## Ni6PdFe2 (001) surface (C2/m), 21.4 Å thick layer
MACE-MPA-0 (machine-learned potential) results
surface energy: 2.6 J/m2

## CuAu2Ag7 (Pm)
HISS results
density of states within about 0.4 eV of the Fermi level: 0.205 states/eV per atom

## VNbNa2S4 (P-6m2)
r²SCAN results
lattice constant a: 3.363 Å
lattice constant c: 14.03 Å

## CuTiGeSi (P4/nmm)
LDA results
remark: doubtful: it includes the strain energy of another functional's geometry
energy of formation: -0.4 eV/atom

## NbYSi (100) surface (P4/nmm), 5.9 Å thick layer
SOGGA results
remark: doubtful: it includes the strain energy of another functional's geometry
surface energy: 2.1 J/m2

## La2Ni2GeSi (P-6m2)
r²SCAN results
energy of formation: -0.7 eV/atom

## NbTaCl6Br2 (C2)
LDA results
mean electron mass: 1.29 m_e

## Zn2Au2Pd5 (100) surface (C2/m), 11.2 Å thick layer
optB86b-vdW results
work function: 5.0 eV